Simulation summary

crystal; space group; system; lab value; method; formation energy [eV/atom]
ReOs; Pmma, #51; no spin; -; DFT (r2SCAN); -0.10
Ag3Hf2F14; C2/m, #12; -; -; DFT (r2SCAN); -2.74
Ba3Ir4Hg4; I-43m, #217; -; -; DFT (r2SCAN); -0.26
Cu4NiO5; C2, #5; -; -; DFT (r2SCAN); -0.80
LaNi2Sn2; I4/mmm, #139; no spin; -; DFT (r2SCAN); -0.56
TlMo6S8; R-3; -; -; DFT (r2SCAN); -0.77
CsCo5S4; C2/m; -; -; DFT (r2SCAN); -0.47
InVO3; R3c, #161; -; -; r2SCAN+U; -2.18
RbCa(OH)3; R3, #146; -; -; optB86b-vdW; -1.74
ThCN; C2/m, #12; -; -; DFT (r2SCAN); -1.14
KZn4As3; Cmcm, #63; -; -; DFT (r2SCAN); -0.38
ZrMn6Pb2Sn2P2; P6/mmm, #191; -; -; DFT (r2SCAN); -0.09
Li3NO4; Pmn2_1, #31; -; -; DFT (r2SCAN); -1.33
wurtz-stannite Li2CdSnS4; -; -; -; DFT-PBE; -0.88
Li2AgCuO4; P2/c; no spin; -; DFT (r2SCAN); -1.04
CsKSnI6; R3, #146; -; -; r2SCAN+rVV10; -1.02
LaPt3Ga2; P6/mmm, #191; -; -; DFT (r2SCAN); -1.01
CsBe3SeI5; C222_1, #20; -; -; r2SCAN+rVV10; -0.92
witherite (barium carbonate); Pnma, #62; -; formation enthalpy = -1213 kJ/mol (witherite); r2SCAN+rVV10; -2.50
GdNiRhSi2; I-4m2, #119; -; -; r2SCAN+rVV10; -0.97
RbZrS2; P6_3/mmc, #194; -; -; DFT (r2SCAN); -1.72
LiMgAs; P4/nmm, #129; -; -; DFT (r2SCAN); -0.88
alpha-caesium antimony chloride; P321, #150; -; -; DFT-PBE; -1.48
Ca7Ru3; P6_3mc, #186; -; -; DFT-PBEsol; 0.28